According to CHGNet 0.3.0 (machine-learned potential), Tl₅Bi₃ intermetallic (I4/mcm) (uniaxial strain ∥ [100]: +0.75%) has a strain energy E_s of 0.046 meV per atom and a uniaxial stress (tension positive) of 0.059 GPa.
According to Stillinger-Weber (force field), Hg₆SeTe₆Zn (R3m) ((0001) in-plane biaxial strain of +2%, no out-of-plane cell relaxation) has a strain energy E_s of 8.243 meV per atom and an average of the two in-plane principal stresses (tension taken as positive) of 1.980 GPa.